First-principles data

formula; symmetry; functional; result
Zr₃Mg₂Sc₃; Immm; DFT (r2SCAN); bulk modulus K 63 GPa
Rh₄ZrCa₃; P4/mmm; DFT (r2SCAN); "Zr 4d electron count per atom (filled states) 2.9; centroid of the occupied Zr 4d PDOS (EF = 0) -2.86 eV; Rh 4d electron count per atom (filled states) 8.7; centroid of the occupied Rh 4d PDOS (EF = 0) -1.92 eV"
Pa₂I₈Cl; C2/m; hybrid DFT (HSE06); calculated min. direct gap 0.77 eV
Sn₂PuNaCl₈; P-1; r2SCAN+rVV10; net spin moment 0.4 Bohr magnetons per atom
TiPd₂Te₃; P2₁/m; r2SCAN+rVV10; "electric field gradient Vzz at Ti -1.05 ×10²¹ V/m²; (Vxx − Vyy)/Vzz at the Ti site 0.62; magnitude of e²qQ/h at the Ti site 6.29 MHz; position of the highest-frequency peak in the titanium NQR spectrum 1.29 MHz"
Ta₂ZnN₄; Fd-3m; hybrid DFT (HSE06); calculated bandgap energy 1.1 eV
Fe₁₆SiC₄; C2/m; DFT (r2SCAN); "average Bader volume of Fe 10.5 Å3; average Bader volume of Si 12.3 Å3; average Bader volume of C 9.0 Å3"
GdK₃F₆; P2₁/c; DFT (r2SCAN); "electric field gradient Vzz at Gd 5.42 ×10²¹ V/m²; (Vxx − Vyy)/Vzz at the Gd site 0.45; magnitude of e²qQ/h at the Gd site 167 MHz; position of the highest-frequency peak in the gadolinium NQR spectrum 86.0 MHz"